First-principles data

With ωB97X-D3(BJ), we obtain for the transition state for conversion of W(CH₃)₆ and HBr into W(CH₃)₅Br and CH₄ by homogeneous vapor-phase protonolysis (S = 0 pathway) a breaking W–C bond length of 2.29 Å, a Mayer bond order of the breaking W–C bond of 0.88, a breaking H–Br bond length of 1.50 Å, a Mayer bond order of the breaking H–Br bond of 0.75, a bond-forming W···Br distance of 3.08 Å and a W–Br Mayer bond order (forming bond) of 0.35.